DFT results

- BAl4PSb2As2 (Pm): r2SCAN formation energy referenced to the R3m phases of BAl4PSb4 and BAl4PAs4 26.30 meV atom⁻¹